Q: What does DFT-PBEsol give for the indium zirconium telluride In4ZrTe4 (P-1, triclinic) (+1% uniaxial deformation along [001])?
A: The longest In–X distance (X = first-shell neighbor) is 3.916 Å and the average strain perpendicular to the loading direction is -0.221 %.

Q: What does DFT-r2SCAN give for InNbO4 (indium orthoniobate) (P2/c, monoclinic) (-1.6% uniaxial deformation along [100])?
A: The longest In–X distance (X = first-shell neighbor) is 2.239 Å and the average strain perpendicular to the loading direction is 0.643 %.

Task: estimate the DFT-PBEsol result for the indium gallium arsenide In2GaAs3 (C2/m, monoclinic) (under 4 GPa pressure).
Answer: longest In–X distance (X = first-shell neighbor) 3.191 Å and relative volume variation -6.672 %

Task: estimate the DFT-HSE06 result for Al2 As3 In2 P1 (Cmm2, orthorhombic) (-3% (001) biaxial strain).
Answer: longest In–X distance (X = first-shell neighbor) 2.592 Å and out-of-plane strain ε⊥ for the (001) orientation 3.007 %

Q: What does DFT-r2SCAN give for In4Te3 (Pnnm) (-1.5% biaxial strain in the (100) plane)?
A: The longest In–X distance (X = first-shell neighbor) is 3.563 Å and the out-of-plane strain ε⊥ for the (100) orientation is 0.742 %.

Q: What does DFT-r2SCAN give for the strontium lutetium indium telluride Sr2LuInTe4 (P2/m, monoclinic) (under 2 GPa pressure)?
A: The longest In–X distance (X = first-shell neighbor) is 3.236 Å and the relative volume variation is -4.818 %.

Task: estimate the DFT-HSE06 result for B1 Ga1 In2 N1 P3 (P1, triclinic).
Answer: longest In–X distance (X = first-shell neighbor) 2.663 Å

Task: estimate the DFT-r2SCAN result for Au8In2SnPbSb4 (Cmmm).
Answer: longest In–X distance (X = first-shell neighbor) 2.868 Å